Computed values

Calculations on a shorted capacitor of wurtzite AlN (0001) between NiAl(110) electrodes (8 cation planes thick, CsCl-type NiAl strained to fit the film, abrupt single-domain model, polarized from bottom to top, with one N moved from the film's outermost layer into the electrode at the top interface, one per 42 Å², neutral cell) with r2SCAN+rVV10 (remark: not checked against measurements; the electrode is strained by up to 6.0%) yield a vacancy–Ni NN distance in the optimized structure of 2.29 angstrom, a vacancy–N NN distance in the optimized structure of 2.92 angstrom, a vacancy–Al NN distance in the optimized structure of 1.86 angstrom, a distance of the migrated N to its nearest Ni in the relaxed structure of 1.94 angstrom and a distance of the migrated N to its nearest Al in the relaxed structure of 1.90 angstrom.